Calculated properties

We ran DD-PBE0 on HSE06 geometries on interstitial B in monoclinic HfO2 (space group P21/c) (charge 0, spin 1/2, about C1 symmetry, nucleus: O with 1 B at 1.50 Å and 3 Hf at 2.11 to 2.35 Å, 1.5 Å from the atom with the most spin) (remark: this charge is never the stable one) and found that its isotropic ¹⁷O hyperfine coupling a is -25.3 MHz, its axial ¹⁷O hyperfine coupling b (A∥ = a + 2b) is -10.2 MHz and its net spin on the atom (in its Voronoi cell) is 0.073 electrons. When osmium on the gallium site in ZnGaInO4 (space group P2/m) (Ga and Zn ordered in rows, charge +3, spin 1, about Cs symmetry, nucleus: O with 1 Os at 1.89 Å and 3 In at 2.30 to 2.39 Å, 1.89 Å from the atom with the most spin) is calculated with PBEsol on HSE06 geometries, the isotropic ¹⁷O hyperfine coupling a is -2.83 MHz, the axial ¹⁷O hyperfine coupling b (A∥ = a + 2b) is 6.87 MHz, the quadrupole coupling eQVzz/h of ¹⁷O is -3.23 MHz and the net spin on the atom (in its Voronoi cell) is 0.180 electrons. When carbon on the oxygen site next to a missing oxygen atom in α-Al2O3 (space group R-3c) (charge -1, spin 1/2, about C1 symmetry, nucleus: O with 4 Al at 1.86 to 1.97 Å, 1.86 Å from the atom with the most spin) is calculated with DD-PBE0 on HSE06 geometries, the isotropic ¹⁷O hyperfine coupling a is -21.1 MHz, the axial ¹⁷O hyperfine coupling b (A∥ = a + 2b) is -3.62 MHz, the quadrupole coupling eQVzz/h of ¹⁷O is 2.31 MHz and the net spin on the atom (in its Voronoi cell) is 0.027 electrons. When carbon on the silicon site next to a copper interstitial defect in quartz (SiO2) (space group P3_221) (charge +2, spin 1/2, about C1 symmetry, nucleus: O with 2 Si at 1.63 to 1.65 Å, 2.41 Å from the atom with the most spin) is calculated with HSE06 hybrid DFT, the isotropic ¹⁷O hyperfine coupling a is -14.9 MHz, the axial ¹⁷O hyperfine coupling b (A∥ = a + 2b) is -4.94 MHz, the quadrupole coupling eQVzz/h of ¹⁷O is -4.70 MHz, the field-gradient asymmetry η is 0.62, the net spin on the atom (in its Voronoi cell) is 0.025 electrons and the net s spin on the atom (in its PAW sphere) is 0.002 electrons. When a missing oxygen atom next to a missing oxygen atom in sinoite (Si2N2O) (charge +1, spin 1/2, about Cs symmetry, nucleus: O with 2 Si at 1.63 to 1.64 Å, 3.61 Å from the atom with the most spin, mean of 2 alike) is calculated with DD-PBE0 on HSE06 geometries (remark: this charge is never the stable one), the isotropic ¹⁷O hyperfine coupling a is -3.22 MHz, the axial ¹⁷O hyperfine coupling b (A∥ = a + 2b) is -0.35 MHz, the quadrupole coupling eQVzz/h of ¹⁷O is -5.64 MHz and the net spin on the atom (in its Voronoi cell) is 0.002 electrons. When O on C's site next to a vacancy of C in C (space group Fd-3m) (charge -2, spin 1, about Cs symmetry, nucleus: O with 2 C at 1.40 Å, part of the defect, 2.39 Å from the atom with the most spin) is calculated with r²SCAN on HSE06 geometries (remark: in a test radical the isotropic part was over 25% off the all-electron value), the isotropic ¹⁷O hyperfine coupling a is -2.47 MHz and the axial ¹⁷O hyperfine coupling b (A∥ = a + 2b) is -0.79 MHz. When a missing magnesium atom in MgO (space group Fm-3m) (charge 0, spin 1, about D4h symmetry, nucleus: O with 5 Mg at 2.14 to 2.23 Å, with the most spin, mean of 2 alike) is calculated with DD-PBE0 on HSE06 geometries (remark: HSE06, which gave the structure, may spread the hole too far), the isotropic ¹⁷O hyperfine coupling a is -26.5 MHz, the axial ¹⁷O hyperfine coupling b (A∥ = a + 2b) is -62.5 MHz, the quadrupole coupling eQVzz/h of ¹⁷O is -15.9 MHz and the net spin on the atom (in its Voronoi cell) is 0.850 electrons. We ran HSE06 hybrid DFT on copper on the indium site in bixbyite In2O3 (charge +1, spin 3/2, on the In site with 6 O at a mean 2.18 Å, about C1 symmetry, nucleus: O with 1 Cu at 2.01 Å and 3 In at 2.17 to 2.23 Å, 2.01 Å from the atom with the most spin, mean of 2 alike) (remark: the ground state is unsure) and found that its isotropic ¹⁷O hyperfine coupling a is -17.0 MHz, its axial ¹⁷O hyperfine coupling b (A∥ = a + 2b) is -10.2 MHz, its quadrupole coupling eQVzz/h of ¹⁷O is -3.73 MHz, its field-gradient asymmetry η is 0.51, its net spin on the atom (in its Voronoi cell) is 0.181 electrons and its net s spin on the atom (in its PAW sphere) is 0.007 electrons. We ran DD-PBE0 on HSE06 geometries on arsenic on the zirconium site in monoclinic ZrO2 (charge -2, spin 1/2, about C1 symmetry, nucleus: O with 3 Zr at 2.05 to 2.16 Å, 2.91 Å from the atom with the most spin) (remark: this charge is never the stable one) and found that its isotropic ¹⁷O hyperfine coupling a is -11.5 MHz, its axial ¹⁷O hyperfine coupling b (A∥ = a + 2b) is -1.15 MHz, its quadrupole coupling eQVzz/h of ¹⁷O is -0.87 MHz and its net spin on the atom (in its Voronoi cell) is 0.014 electrons. We ran HSE06 hybrid DFT on copper on the titanium site in rutile TiO2 (charge -2, spin 1/2, about C2h symmetry, nucleus: O with 2 Ti at 1.85 to 1.94 Å and 1 Cu at 1.97 Å, 1.97 Å from the atom with the most spin, mean of 2 alike) and found that its isotropic ¹⁷O hyperfine coupling a is -41.3 MHz, its axial ¹⁷O hyperfine coupling b (A∥ = a + 2b) is -10.9 MHz, its quadrupole coupling eQVzz/h of ¹⁷O is 2.30 MHz, its field-gradient asymmetry η is 0.89, its net spin on the atom (in its Voronoi cell) is 0.062 electrons and its net s spin on the atom (in its PAW sphere) is 0.005 electrons. We ran HSE06 hybrid DFT on nickel on the gallium site in monoclinic Ga2O3 (charge 0, spin 1/2, on the Ga site with 6 O at a mean 2.00 Å, about C1 symmetry, nucleus: O with 2 Ga at 1.81 to 1.90 Å and 1 Ni at 2.03 Å, 2.03 Å from the atom with the most spin) and found that its isotropic ¹⁷O hyperfine coupling a is -65.1 MHz, its axial ¹⁷O hyperfine coupling b (A∥ = a + 2b) is -16.0 MHz, its quadrupole coupling eQVzz/h of ¹⁷O is 5.15 MHz, its field-gradient asymmetry η is 0.54, its net spin on the atom (in its Voronoi cell) is 0.092 electrons and its net s spin on the atom (in its PAW sphere) is 0.008 electrons. We ran DD-PBE0 on HSE06 geometries on germanium on the hafnium site in ZrHfO4 (space group Pc) (polar orthorhombic phase, Hf and Zr in alternate (001) planes, charge -1, spin 1/2, about C1 symmetry, nucleus: O with 1 Hf at 2.09 Å, 2 Zr at 2.10 to 2.22 Å and 1 Ge at 2.39 Å, 2.39 Å from the atom with the most spin) (remark: this charge is never the stable one) and found that its isotropic ¹⁷O hyperfine coupling a is -25.1 MHz, its axial ¹⁷O hyperfine coupling b (A∥ = a + 2b) is -6.37 MHz, its quadrupole coupling eQVzz/h of ¹⁷O is -0.96 MHz and its net spin on the atom (in its Voronoi cell) is 0.046 electrons. When copper on the zinc site in wurtzite ZnO (space group P6_3mc) (charge +1, spin 1, about C1 symmetry, nucleus: O with 1 Cu at 1.88 Å and 3 Zn at 2.00 to 2.05 Å, 1.88 Å from the atom with the most spin) is calculated with DD-PBE0 on HSE06 geometries, the isotropic ¹⁷O hyperfine coupling a is -16.6 MHz, the axial ¹⁷O hyperfine coupling b (A∥ = a + 2b) is -14.0 MHz, the quadrupole coupling eQVzz/h of ¹⁷O is -3.36 MHz and the net spin on the atom (in its Voronoi cell) is 0.208 electrons. We ran HSE06 hybrid DFT on interstitial O in cubic Y2O3 (space group Ia-3) (charge +1, spin 1/2, about C1 symmetry, nucleus: O with 1 O at 1.32 Å and 3 Y at 2.29 to 2.97 Å, part of the defect and with the most spin) and found that its isotropic ¹⁷O hyperfine coupling a is -44.8 MHz, its axial ¹⁷O hyperfine coupling b (A∥ = a + 2b) is -93.6 MHz, its quadrupole coupling eQVzz/h of ¹⁷O is 15.1 MHz, its field-gradient asymmetry η is 0.81, its net spin on the atom (in its Voronoi cell) is 0.527 electrons and its net s spin on the atom (in its PAW sphere) is 0.009 electrons. We ran r²SCAN on HSE06 geometries on magnesium on the tin site in rutile SnO2 (space group P4_2/mnm) (charge -1, spin 1/2, about Cs symmetry, nucleus: O with 2 Sn at 2.14 to 2.17 Å and 1 Mg at 2.20 Å, with the most spin) (remark: in a test radical the isotropic part was over 25% off the all-electron value) and found that its isotropic ¹⁷O hyperfine coupling a is -85.4 MHz and its axial ¹⁷O hyperfine coupling b (A∥ = a + 2b) is -108 MHz. When a missing strontium atom next to a hydrogen interstitial defect in tetragonal TiSrO3 (space group I4/mcm) (charge 0, spin 1/2, about C1 symmetry, nucleus: O with 2 Ti at 1.88 to 2.09 Å and 2 Sr at 2.67 to 2.68 Å, 2.66 Å from the atom with the most spin) is calculated with r²SCAN on HSE06 geometries (remark: this charge is never the stable one; some of the distortion may be the host's own; in a test radical the isotropic part was over 25% off the all-electron value), the isotropic ¹⁷O hyperfine coupling a is -13.0 MHz and the axial ¹⁷O hyperfine coupling b (A∥ = a + 2b) is -13.8 MHz.